When a Rh-on-C substitution in Si₂CN₄ in Aea2 is calculated with DFT-HSE06, the zero-phonon line (ZPL) for hole capture at q = -1 is 2.90 eV, the relaxation energy E_rel (hole capture, initial charge -1) is 1.21 eV, the avg. phonon energy (h⁺ capture at q = -1) is 76 meV, the Huang–Rhys factor (lower bound) for hole capture in the -1 charge state is 16.0, the ΔEb (classical, nonradiative hole capture, q = -1) is 0.59 eV and the luminescence peak if a centre of charge -1 captures a hole radiatively is 1.69 eV.
When oxygen vacancy in 4:2:3 amorphous In-Ga-Zn oxide (In:Ga:Zn cation ratio) (21 sampled electron trap sites, EF at the CBM) is calculated with HSE06 (relaxed in HSE06) (remark: a learned potential made the glass; not checked against measurements), the sites stable in the +2 charge state, as a share of all sites is 67 % and the sites stable in the 0 charge state, as a share of all sites is 33 %.
When interstitial Au in rhombohedral YOF in R-3m is calculated with r2SCAN with HSE06 band edges (remark: a lower state may be missing; the carriers may be the host's own; a charge may not be stable; a further charge may be stable), the highest stable charge state is 4 e.
When an In atom (bonded to 4 O and 2 H; to 6 O without the defect; 1.86 Å from the defect) at an O vacancy holding two H (charge 0; as two H on metals; the missing O was bonded to 3 In and 1 Zn; nearest metals Zn at 1.9 Å, In at 2.1 Å, In at 2.2 Å, In at 2.8 Å and In at 3.0 Å) in amorphous InZnO_x (In/Zn = 1/1) is calculated with DFT-r2SCAN (remark: such values missed their lab check, which had only other elements; a learned potential made the glass), the ¹¹⁵In NMR quadrupolar coupling parameter C_Q is 225 MHz and the η (EFG) is 0.85.
We ran r2SCAN ΔSCF on r2SCAN+rVV10 geometries on a Cl atom (in Cl3Zr; bonded to Zr, and to Al of the surface) of reacted ZrCl4 (split into Cl3Zr (on Al and O) and Cl (on Al)) on pristine surface of amorphous Al₂O₃ (surface concentration Γ = 0.90 nm⁻²) (remark: not checked against measurements; one small patch, and a learned potential made the glass; other products may be lower) and found that its Cl 2p3/2 core-level shift (CLS) from the line of Cl bound to Zr in gas-phase ZrCl₄ is 0.06 eV, its initial-state term of ΔEB(Cl 2p3/2) relative to Cl attached to Zr in ZrCl₄ gas is 0.70 eV and its core-hole screening part of the Cl 2p3/2 CLS relative to Cl bonded to Zr in an isolated ZrCl₄ molecule is -0.64 eV.
When an O atom (bonded to 2 In and 1 Ga; 3.74 Å from the defect) at an O vacancy (charge +2; the missing O was bonded to 3 In and 1 Zn; nearest metals Zn at 2.0 Å, In at 2.2 Å, In at 2.6 Å, Zn at 2.8 Å and In at 3.2 Å) in amorphous oxide with a metal composition of In:Ga:Zn = 2:1:2 is calculated with HSE06 on r2SCAN geometries (remark: such values missed their lab check; a learned potential made the glass), the C_Q (e²qQ/h) of ¹⁷O is 4.37 MHz.
We ran r2SCAN with semicore states on a Ga atom (bonded to 4 O at 1.83 to 1.92 Å) in amorphous Ga₂O₃ (a-Ga₂O₃) (pristine, quenched model 7) (remark: such values missed their lab check; a learned potential made the glass) and found that its gallium-71 quadrupolar coupling C_Q is 30.9 MHz.
We ran HSE06 ΔSCF on r2SCAN+rVV10 geometries on a surface Hf atom (bonded to 6 O, and to O of the adsorbate; 1.2 Å below the adsorbate-free surface's top heavy atom) beside intact adsorbed CoCp(CO)2 on clean monoclinic HfO₂(001) surface (surface concentration Γ = 0.95 nm⁻²) (remark: its lab check passed, but had no case like this; the surface is metastable, as it has a lower form; its calibration, in a metal, may not carry over; a bond of the surface opens; less sure, as electrons probably drifted into a level that the hole pulls down; less sure for a transition metal in a compound) and found that its Hf 4f7/2 core-level binding energy (CLBE, from the surface's pre-adsorption vacuum level, aligned to one measured peak) is 22.00 eV.
When a wurtzite Zn₀.₆₇Mg₀.₃₃O(0001) film sandwiched between Si-terminated CoSi₂(111) electrodes under short-circuit conditions (8 cation planes thick, ordered alloy with zigzag chains of the rarer cation, fluorite-type CoSi2 strained to fit the film, single domain, planes counted from the interface that the polarization points away from) is calculated with r2SCAN+rVV10 (remark: not checked against measurements; an electrode reconstructed; an interface reacted), the local density of states at the Fermi energy in cation plane 7 is 0.00071 per eV per cation and the local density of states at the Fermi energy in cation plane 8 is 0.0067 per eV per cation.
We ran r2SCAN+rVV10 on a wurtzite Zn₀.₆₇Mg₀.₃₃O(0001) film sandwiched between Si-terminated NiSi₂(111) electrodes under short-circuit conditions (8 cation planes thick, ordered alloy with zigzag chains of the rarer cation, fluorite-type NiSi2 strained to fit the film, abrupt single-domain model, planes counted from the interface that the polarization points away from) (remark: not checked against measurements) and found that its local density of states at the Fermi energy in cation plane 7 is 0.0066 per eV per cation and its local density of states at the Fermi energy in cation plane 8 is 0.024 per eV per cation.
We ran HISS on an O vacancy with added H near the interface of amorphous Al2O3 on SnO(001) (2.7 Å into the SnO from interface 1) (remark: one site in one model; one charge is only metastable; the passivant doesn't stay bonded at the defect; includes a wider rearrangement of the stack; an unsure charge correction; the same calculation in HSE06 missed its lab check) and found that its energy of the +2/+1 transition level relative to the valence-band edge of SnO is 0.88 eV and its energy of the +1/0 transition level relative to the valence-band edge of SnO is 2.71 eV.
We ran PBEsol (partly with r2SCAN force constants) + T-matrix on Nb on Ga's site in ZnInGaO4 in R3m (ordered model, charge +2) (remark: not checked against measurements; the defect's scattering is probably a little low; a charged defect's resonance can depend on the cell's size; the real, disordered material conducts heat much less well) and found that its lowest-lying phonon scattering resonance frequency, phase-shift derived, sharp or broad is 2.9 THz.
When a Bi-on-S substitution in stibnite Sb₂S₃ (4c site, 3-fold coordinated by antimony, average site–Sb distance 2.75 Å) is calculated with G₀W₀@r2SCAN + r2SCAN+rVV10 relaxation energies (remark: spin-orbit coupling matters here, and is left out; a lower state may be missing; not converged with the cell's size; not checked against measurements), the (+/-) level relative to the valence band maximum is 1.14 eV.
When the gas-phase ligand exchange MgCp2 + AlCl3 → MgCpCl + AlCpCl2 is calculated with collision-limit rate theory on CCSD(T)//ωB97X-D3(BJ) (remark: not checked against measurements; no saddle was found, and the real rate may be far lower; the pair may be trapped as a complex), the log10 of an upper limit on the rate constant (cm³ molecule⁻¹ s⁻¹) at 100 °C in the high-pressure limit is -13.0, the log10 of an upper limit on the rate constant (cm³ molecule⁻¹ s⁻¹) at 200 °C in the high-pressure limit is -12.0, the log10 of an upper limit on the rate constant (cm³ molecule⁻¹ s⁻¹) at 300 °C in the high-pressure limit is -11.3 and the log10 of an upper limit on the rate constant (cm³ molecule⁻¹ s⁻¹) at 400 °C in the high-pressure limit is -10.8.
When intermetallic Lu₂Au₂In in P4/mbm (monocrystalline, zero surface specularity, mean over crystallographic orientations) is calculated with RPBE + a Boltzmann size-effect model (remark: not checked against measurements; its bulk resistivity comes from a calculation that missed its lab check; the phonons aren't converged; the lattice has imaginary phonons at 295 K in one or more functionals), the 295 K resistivity of a square nanowire, 5 nm × 5 nm cross-section is 85.2 micro-ohm cm, the 295 K resistivity of a square nanowire, 10 nm × 10 nm cross-section is 64.4 micro-ohm cm, the 295 K resistivity of a square nanowire, 20 nm × 20 nm cross-section is 54.1 micro-ohm cm and the 295 K resistivity of a square nanowire, 50 nm × 50 nm cross-section is 48.2 micro-ohm cm.
We ran ωB97M-V//ωB97X-D3(BJ) on the gas-phase dissociation PMe2(NEtMe)⁺ → PMe2 + NEtMe⁺ (rearranged) (remark: not checked against measurements) and found that its fragmentation energy at 0 K is 1.04 eV.
When a Hf-on-Si substitution next to O in an interstitial position in β-Si₃N₄ in P6₃/m (spin-polarized, total moment 1 μB at charge state -1 and 0 μB at charge state -2, not the lowest-energy structure but a metastable one at charge state -2) is calculated with DFT-HSE06 (remark: one charge is never the lowest (negative U); such barriers missed their lab check, and real ones can be far lower), the classical barrier for electron capture at charge state -1 (configuration-coordinate diagram) is 0.51 eV, the Eb (Marcus), electron capture, q = -1 is 0.79 eV and the ΔEb for h⁺ capture (Marcus), initial charge state -2 is 0.16 eV.
When the first transition state (TS1) along the pathway by which H₃PO₄ breaks the Si–O bond of SiF₃-OSi(OH)₃ (a cluster representing SiO₂) in water (no further explicit waters, etchant at 1 mol/L, associative path; at this point: Si-O forms) is calculated with B3LYP-D4/C-PCM, the d(Si–O) for the bond to the leaving group is 1.608 Å, the magnitude of the imaginary vibrational frequency is 161 cm⁻¹, the length of the forming Si–O bond is 2.221 Å and the forming bond–leaving group bond angle is 84 °.
We ran harmonic transition-state theory on rev-vdW-DF2 on Cl–H bond cleavage in HCl* on Si-terminated Mo₃Si(110) precovered to 11.8 N per nm² (simulation cell of 1.35 nm² in the surface plane) (remark: this method missed its lab check on clean surfaces' barriers; the surface itself rearranges; the layer rearranges into a higher form than its reference, and a lower one may exist; the layer has a lower arrangement that the search missed; counts from the reactant's rearranged layer; the top may be too high, as its layer is in a higher form than the reactant's; may include a further rebuilding of the surface; the barrier may be far too high, as the top wasn't joined to the reactant; no saddle, as the path falls straight to the products) and found that its log10 of the reverse rate constant in s⁻¹ at 300 °C, per site at unit coverages is -15.9.
We ran DFT-r2SCAN on an O atom (bonded to 1 In and 3 Zn; 3.49 Å from the defect) at interstitial H (charge +1; as a hydroxyl; nearest metals Zn at 2.4 Å, Zn at 2.6 Å, Ga at 2.6 Å, In at 2.8 Å and Ga at 2.8 Å) in amorphous oxide with a metal composition of In:Ga:Zn = 1:1:2 (remark: such values missed their lab check; a learned potential made the glass) and found that its C_Q (e²qQ/h) of ¹⁷O is 2.36 MHz and its η (EFG) is 0.51.
When V_Si near the interface of SiO₂ on a strain-relaxed Si₀.₅Ge₀.₅(001) substrate (in the Si₀.₅Ge₀.₅, 8.9 Å away from interface 2, site bonded to 2 germanium and 2 silicon atoms) is calculated with TASK (remark: one site in one model; one charge is only metastable; the same calculation in HSE06 missed its lab check), the energy of the +1/0 transition level relative to the valence-band edge of Si₀.₅Ge₀.₅ is -0.22 eV.
We ran LAK on r2SCAN geometries on an O atom (bonded to 3 In; 3.59 Å from the defect) at an O vacancy holding one H (charge +1; as H on metal; the missing O was bonded to 2 In, 1 Ga and 1 Zn; nearest metals Ga at 1.8 Å, Zn at 2.3 Å, In at 2.6 Å, In at 2.9 Å and In at 3.1 Å) in amorphous oxide with a metal composition of In:Ga:Zn = 3:1:1 (remark: such values missed their lab check; a learned potential made the glass) and found that its C_Q (e²qQ/h) of ¹⁷O is 3.88 MHz.
When a Ga atom (bonded to 2 O at 1.78 to 2.12 Å and 2 N at 1.93 to 1.94 Å; 2.1 Å from the defect's centre; 0.6 Å into the GaN from the interface) at an N vacancy (charge +1; 0.6 Å into the GaN from the interface) in a stack of SiO₂/GaN(11̄00) is calculated with r2SCAN ΔSCF on HSE06 geometries (remark: atoms' shifts narrowly missed their lab check; one small model of the interface; atoms move off their sites), the Ga 2p chemical shift relative to the same atom in the absence of the defect is 1.01 eV.
We ran HSE06 on r2SCAN+rVV10 geometries on a single layer of NbOI₂-type NbOI₂ (with +4% biaxial strain applied, after relaxing an initially polar structure) (remark: not checked against measurements) and found that its valence band maximum relative to the vacuum above (at X) is -5.874 eV and its E_CBM at Y w.r.t. the vacuum above the top surface is -3.827 eV.